Calculated properties

Formula & System & Method & Remark & Net Ru growth per cycle (300 °C) [atoms/nm²] & Net Ru growth per cycle (400 °C) [atoms/nm²] \\
\hline
thermal (plasma-free) ALD of Ru on Ru(10-15), Ru(chd)(CO)3 + H2 chemistry & doses: 10 Pa for 2 s then 100 Pa for 10 s, with 5 s purges, chd: 1,3-cyclohexadiene & a mean-field microkinetic model on optB88-vdW//rev-vdW-DF2 (worse than guessing on published processes) & this model missed its lab check; every site acts as a step edge in the model; the precursor already loosens a ligand as it lands; the model has no sink for the precursor's carbon, so any that stays limits growth; unlimited, CVD-like growth from an endless supply of gas, with solid C favoured & 2400 & 8100 \\